* MnPtPd2 [P4/mmm]: HSE03 calculated bandgap energy 0.00 eV